{"compound": "adsorbed AlCl3 on bare Pt(111)", "system": "molecularly adsorbed at 0.94 per nm²", "method": "r2SCAN+rVV10", "min. d(Cl–Pt), adsorbate Cl to surface Pt [Å]": 2.47, "min. d(Al–Pt), adsorbate Al to surface Pt [Å]": 2.40, "largest-magnitude change in Al-Cl bond length on adsorption (signed) [Å]": 0.160}